Computed values

According to r2SCAN+rVV10//rev-vdW-DF2, the reaction Ru(MeCp)2(g) + 31 O3(g) → Ru(s) + 12 CO2(g) + 31 O2(g) + 7 H2O(g) (remark: this method missed its lab check, putting depositions too far uphill) has an electronic energy change of the reaction, ΔE of -119.50 eV, a Gibbs free energy of reaction at 200 °C and 1 bar partial pressure of each gas of -131.40 eV, a Gibbs free energy of reaction at 300 °C and 1 bar partial pressure of each gas of -134.01 eV and a Gibbs free energy of reaction at 400 °C and 1 bar partial pressure of each gas of -136.54 eV.
According to optB88-vdW//rev-vdW-DF2, the reaction Ni(tmeda)Cl2(g) + 8 SiH2Cl2(g) → NiSi2(s) + tmeda(g) + 6 SiHCl3(g) + 5 H2(g) (tmeda: tetramethylethylenediamine) (remark: this method missed its lab check, putting depositions too far uphill) has an electronic energy change of the reaction, ΔE of -2.10 eV, a Gibbs free energy of reaction at 200 °C and 1 bar partial pressure of each gas of -3.75 eV, a Gibbs free energy of reaction at 300 °C and 1 bar partial pressure of each gas of -4.03 eV and a Gibbs free energy of reaction at 400 °C and 1 bar partial pressure of each gas of -4.32 eV.
At the r2SCAN+rVV10//rev-vdW-DF2 level, the reaction Rh(acac)(CO)2(g) + 2 Al(CH3)2Cl(g) → RhAl(s) + Al(CH3)Cl2(g) + CH3CCC(CH3)O(g) + C2H2(g) + 3 CO(g) + 4 H2(g) (acac: acetylacetonate) (remark: this method missed its lab check, putting depositions too far uphill) shows an electronic energy change of the reaction, ΔE of 7.14 eV, a Gibbs free energy of reaction at 200 °C and 1 bar partial pressure of each gas of 1.79 eV, a Gibbs free energy of reaction at 300 °C and 1 bar partial pressure of each gas of 0.88 eV and a Gibbs free energy of reaction at 400 °C and 1 bar partial pressure of each gas of -0.04 eV.
According to r2SCAN+rVV10//rev-vdW-DF2, the reaction 6 Al(CH3)3(g) + 1/2 [ScCl3]2(g) → Al3Sc(s) + 3 AlCl(g) + 18 CH3(g) (remark: this method missed its lab check, putting depositions too far uphill) has an electronic energy change of the reaction, ΔE of 35.07 eV, a Gibbs free energy of reaction at 200 °C and 1 bar partial pressure of each gas of 24.27 eV, a Gibbs free energy of reaction at 300 °C and 1 bar partial pressure of each gas of 22.36 eV and a Gibbs free energy of reaction at 400 °C and 1 bar partial pressure of each gas of 20.47 eV.
According to rev-vdW-DF2, the reaction Ta(N(CH3)2)5(g) + 2 SiH4(g) → TaSi2(s) + 5 HCN(g) + 9 H2(g) + 5 CH3(g) (remark: this method missed its lab check, putting depositions too far uphill) has an electronic energy change of the reaction, ΔE of 18.05 eV, a Gibbs free energy of reaction at 200 °C and 1 bar partial pressure of each gas of 4.77 eV, a Gibbs free energy of reaction at 300 °C and 1 bar partial pressure of each gas of 2.48 eV and a Gibbs free energy of reaction at 400 °C and 1 bar partial pressure of each gas of 0.16 eV.
According to r2SCAN+rVV10//rev-vdW-DF2, the reaction 5/2 [AlCl3]2(g) + TiF4(g) + 7/2 H2(g) → TiAl(s) + 4 AlCl2F(g) + 7 HCl(g) (remark: this method missed its lab check, putting depositions too far uphill) has an electronic energy change of the reaction, ΔE of 10.81 eV, a Gibbs free energy of reaction at 200 °C and 1 bar partial pressure of each gas of 7.57 eV, a Gibbs free energy of reaction at 300 °C and 1 bar partial pressure of each gas of 6.93 eV and a Gibbs free energy of reaction at 400 °C and 1 bar partial pressure of each gas of 6.29 eV.
At the RPBE//rev-vdW-DF2 level, the reaction Rh(CH2CHCH2)(CO)2(g) + 21/2 H2O2(g) → Rh(s) + 5 CO2(g) + 13 H2O(g) (remark: this method missed its lab check, putting depositions too far uphill) shows an electronic energy change of the reaction, ΔE of -34.29 eV, a Gibbs free energy of reaction at 200 °C and 1 bar partial pressure of each gas of -38.31 eV, a Gibbs free energy of reaction at 300 °C and 1 bar partial pressure of each gas of -39.12 eV and a Gibbs free energy of reaction at 400 °C and 1 bar partial pressure of each gas of -39.90 eV.
At the RPBE//rev-vdW-DF2 level, the reaction Ni(PF3)4(g) + SiH3CH3(g) → NiSi(s) + 4 PF3(g) + H2(g) + CH4(g) (remark: this method missed its lab check, putting depositions too far uphill) shows an electronic energy change of the reaction, ΔE of 0.19 eV, a Gibbs free energy of reaction at 200 °C and 1 bar partial pressure of each gas of -2.73 eV, a Gibbs free energy of reaction at 300 °C and 1 bar partial pressure of each gas of -3.29 eV and a Gibbs free energy of reaction at 400 °C and 1 bar partial pressure of each gas of -3.84 eV.
At the optB88-vdW//rev-vdW-DF2 level, the reaction Mo(CH2CHCH2)Cp(CO)2(g) + 4 HCHO(g) → Mo(s) + 4 C2H2(g) + 6 CO(g) + 5 H2(g) (remark: this method missed its lab check, putting depositions too far uphill) shows an electronic energy change of the reaction, ΔE of 12.24 eV, a Gibbs free energy of reaction at 200 °C and 1 bar partial pressure of each gas of 4.03 eV, a Gibbs free energy of reaction at 300 °C and 1 bar partial pressure of each gas of 2.60 eV and a Gibbs free energy of reaction at 400 °C and 1 bar partial pressure of each gas of 1.17 eV.
At the optB88-vdW//rev-vdW-DF2 level, the reaction 16 TiAl(s) + TiCpCl3(g) → 8 TiAl2(s) + 3/2 TiCl2(s) + 5/2 TiH2(s) + 5 TiC(s) (remark: this method missed its lab check, putting depositions too far uphill) shows an electronic energy change of the reaction, ΔE of -12.17 eV, a Gibbs free energy of reaction at 200 °C and 1 bar partial pressure of each gas of -10.86 eV, a Gibbs free energy of reaction at 300 °C and 1 bar partial pressure of each gas of -10.49 eV and a Gibbs free energy of reaction at 400 °C and 1 bar partial pressure of each gas of -10.13 eV.
At the rev-vdW-DF2 level, the reaction NbBr5(g) + Si2Cl6(g) + 11/2 H2(g) → NbSi2(s) + 5 HBr(g) + 6 HCl(g) (remark: this method missed its lab check, putting depositions too far uphill) shows an electronic energy change of the reaction, ΔE of 6.37 eV, a Gibbs free energy of reaction at 200 °C and 1 bar partial pressure of each gas of 3.77 eV, a Gibbs free energy of reaction at 300 °C and 1 bar partial pressure of each gas of 3.25 eV and a Gibbs free energy of reaction at 400 °C and 1 bar partial pressure of each gas of 2.74 eV.
At the RPBE//rev-vdW-DF2 level, the reaction 12/7 Ni2Si(s) + NiCp2(g) → 1/7 Ni31Si12(s) + 15/2 C(s) + 5/2 CH4(g) (remark: this method missed its lab check, putting depositions too far uphill) shows an electronic energy change of the reaction, ΔE of -4.53 eV, a Gibbs free energy of reaction at 200 °C and 1 bar partial pressure of each gas of -5.20 eV, a Gibbs free energy of reaction at 300 °C and 1 bar partial pressure of each gas of -5.33 eV and a Gibbs free energy of reaction at 400 °C and 1 bar partial pressure of each gas of -5.45 eV.
At the r2SCAN+rVV10//rev-vdW-DF2 level, the reaction Ir(MeCp)(chd)(g) + 3/4 HCHO(g) → Ir(s) + cyclo[C(CH2)CHCHCHCH](g) + C6H6(g) + 3/4 CH4(g) + 3/4 H2O(g) (chd: 1,3-cyclohexadiene) (remark: this method missed its lab check, putting depositions too far uphill) shows an electronic energy change of the reaction, ΔE of -1.05 eV, a Gibbs free energy of reaction at 200 °C and 1 bar partial pressure of each gas of -2.41 eV, a Gibbs free energy of reaction at 300 °C and 1 bar partial pressure of each gas of -2.68 eV and a Gibbs free energy of reaction at 400 °C and 1 bar partial pressure of each gas of -2.94 eV.
According to r2SCAN+rVV10//rev-vdW-DF2, the reaction 23 Mo(s) + Mo(CH2CHCHCH2)3(g) → 12 Mo2C(s) + 9 H2(g) (remark: this method missed its lab check, putting depositions too far uphill) has an electronic energy change of the reaction, ΔE of -6.87 eV, a Gibbs free energy of reaction at 200 °C and 1 bar partial pressure of each gas of -13.52 eV, a Gibbs free energy of reaction at 300 °C and 1 bar partial pressure of each gas of -14.46 eV and a Gibbs free energy of reaction at 400 °C and 1 bar partial pressure of each gas of -15.43 eV.
At the r2SCAN+rVV10//rev-vdW-DF2 level, the reaction Co(CO)3(NO)(g) + Si2H6(g) → CoSi2(s) + 3 CO(g) + 1/2 H2(g) + NH3(g) + H2O(g) (remark: this method missed its lab check, putting depositions too far uphill) shows an electronic energy change of the reaction, ΔE of -2.59 eV, a Gibbs free energy of reaction at 200 °C and 1 bar partial pressure of each gas of -4.44 eV, a Gibbs free energy of reaction at 300 °C and 1 bar partial pressure of each gas of -4.86 eV and a Gibbs free energy of reaction at 400 °C and 1 bar partial pressure of each gas of -5.27 eV.
According to r2SCAN+rVV10//rev-vdW-DF2, the conversion of 2 Ru(CO)5 and 6 SiH2I2 gas molecules into one formula unit of solid Ru2Si3 plus 3 SiI4, 10 CO and 6 H2 in the gas phase (remark: this method missed its lab check, putting depositions too far uphill) has an electronic energy change of the reaction, ΔE of 3.74 eV, a Gibbs free energy of reaction at 200 °C and 1 bar partial pressure of each gas of -3.14 eV, a Gibbs free energy of reaction at 300 °C and 1 bar partial pressure of each gas of -4.43 eV and a Gibbs free energy of reaction at 400 °C and 1 bar partial pressure of each gas of -5.72 eV.
According to RPBE//rev-vdW-DF2, the reaction Ti(N(CH3)2)4(g) + Si2H6(g) → TiSi2(s) + 4 CH3NCH2(g) + 5 H2(g) (remark: this method missed its lab check, putting depositions too far uphill) has an electronic energy change of the reaction, ΔE of 3.86 eV, a Gibbs free energy of reaction at 200 °C and 1 bar partial pressure of each gas of -1.18 eV, a Gibbs free energy of reaction at 300 °C and 1 bar partial pressure of each gas of -2.07 eV and a Gibbs free energy of reaction at 400 °C and 1 bar partial pressure of each gas of -2.97 eV.
At the RPBE//rev-vdW-DF2 level, the reaction 14 Al(CH3)2Cl(g) + TiI4(g) → Al3Ti(s) + 7 Al(CH3)Cl2(g) + 4 AlI(g) + 21 CH3(g) (remark: this method missed its lab check, putting depositions too far uphill) shows an electronic energy change of the reaction, ΔE of 40.77 eV, a Gibbs free energy of reaction at 200 °C and 1 bar partial pressure of each gas of 28.22 eV, a Gibbs free energy of reaction at 300 °C and 1 bar partial pressure of each gas of 26.03 eV and a Gibbs free energy of reaction at 400 °C and 1 bar partial pressure of each gas of 23.84 eV.
According to r2SCAN+rVV10//rev-vdW-DF2, the reaction 4/3 RuAl(s) + RuCl4(g) → 7/3 Ru(s) + 2/3 [AlCl3]2(g) (remark: this method missed its lab check, putting depositions too far uphill) has an electronic energy change of the reaction, ΔE of -5.11 eV, a Gibbs free energy of reaction at 200 °C and 1 bar partial pressure of each gas of -4.77 eV, a Gibbs free energy of reaction at 300 °C and 1 bar partial pressure of each gas of -4.71 eV and a Gibbs free energy of reaction at 400 °C and 1 bar partial pressure of each gas of -4.64 eV.
According to rev-vdW-DF2, the reaction 3 Ir(EtCp)(cod)(g) + 5/3 Si3H8(g) → Ir3Si5(s) + 3 cyclo[C(CHCH3)CHCHCHCH](g) + 3 CHCCCH(g) + 6 C2H2(g) + 103/6 H2(g) (cod: 1,5-cyclooctadiene) (remark: this method missed its lab check, putting depositions too far uphill) has an electronic energy change of the reaction, ΔE of 26.17 eV, a Gibbs free energy of reaction at 200 °C and 1 bar partial pressure of each gas of 5.56 eV, a Gibbs free energy of reaction at 300 °C and 1 bar partial pressure of each gas of 2.00 eV and a Gibbs free energy of reaction at 400 °C and 1 bar partial pressure of each gas of -1.61 eV.
According to RPBE//rev-vdW-DF2, Mo(CO)6(g) + 2 SiCl4(g) + 4 H2(g) → MoSi2(s) + 6 CO(g) + 8 HCl(g) (remark: this method missed its lab check, putting depositions too far uphill) has an electronic energy change of the reaction, ΔE of 8.65 eV, a Gibbs free energy of reaction at 200 °C and 1 bar partial pressure of each gas of 3.36 eV, a Gibbs free energy of reaction at 300 °C and 1 bar partial pressure of each gas of 2.32 eV and a Gibbs free energy of reaction at 400 °C and 1 bar partial pressure of each gas of 1.29 eV.
At the r2SCAN+rVV10//rev-vdW-DF2 level, the reaction 3 Rh(acac)3(g) + 8 SiH2I2(g) → Rh3Si4(s) + 4 SiI4(g) + 9 CH3CCH(g) + 9 CH2CO(g) + 7/2 H2(g) + 9 H2O(g) (acac: acetylacetonate) (remark: this method missed its lab check, putting depositions too far uphill) shows an electronic energy change of the reaction, ΔE of 24.79 eV, a Gibbs free energy of reaction at 200 °C and 1 bar partial pressure of each gas of 5.12 eV, a Gibbs free energy of reaction at 300 °C and 1 bar partial pressure of each gas of 1.36 eV and a Gibbs free energy of reaction at 400 °C and 1 bar partial pressure of each gas of -2.36 eV.
At the optB88-vdW//rev-vdW-DF2 level, the reaction NiCl2(g) → Ni(s) + Cl2(g) (remark: this method missed its lab check, putting depositions too far uphill) shows an electronic energy change of the reaction, ΔE of 0.40 eV, a Gibbs free energy of reaction at 200 °C and 1 bar partial pressure of each gas of 0.59 eV, a Gibbs free energy of reaction at 300 °C and 1 bar partial pressure of each gas of 0.63 eV and a Gibbs free energy of reaction at 400 °C and 1 bar partial pressure of each gas of 0.67 eV.
According to r2SCAN+rVV10//rev-vdW-DF2, the reaction TaCp(CO)4(g) + 3/2 [AlCl3]2(g) + 5 H2(g) → Al3Ta(s) + CpH(g) + 4 CO(g) + 9 HCl(g) (remark: this method missed its lab check, putting depositions too far uphill) has an electronic energy change of the reaction, ΔE of 14.28 eV, a Gibbs free energy of reaction at 200 °C and 1 bar partial pressure of each gas of 9.50 eV, a Gibbs free energy of reaction at 300 °C and 1 bar partial pressure of each gas of 8.54 eV and a Gibbs free energy of reaction at 400 °C and 1 bar partial pressure of each gas of 7.60 eV.
At the rev-vdW-DF2 level, the reaction Co(EtCp)2(g) + 5 H2(g) → Co(s) + 7 C2H4(g) (remark: this method missed its lab check, putting depositions too far uphill) shows an electronic energy change of the reaction, ΔE of 1.95 eV, a Gibbs free energy of reaction at 200 °C and 1 bar partial pressure of each gas of 0.79 eV, a Gibbs free energy of reaction at 300 °C and 1 bar partial pressure of each gas of 0.45 eV and a Gibbs free energy of reaction at 400 °C and 1 bar partial pressure of each gas of 0.13 eV.
According to r2SCAN+rVV10//rev-vdW-DF2, the reaction Ru(C6H6)(chd)(g) → Ru(s) + 17/2 C(s) + 7/2 CH4(g) (chd: 1,3-cyclohexadiene) (remark: this method missed its lab check, putting depositions too far uphill) has an electronic energy change of the reaction, ΔE of -5.57 eV, a Gibbs free energy of reaction at 200 °C and 1 bar partial pressure of each gas of -7.17 eV, a Gibbs free energy of reaction at 300 °C and 1 bar partial pressure of each gas of -7.47 eV and a Gibbs free energy of reaction at 400 °C and 1 bar partial pressure of each gas of -7.75 eV.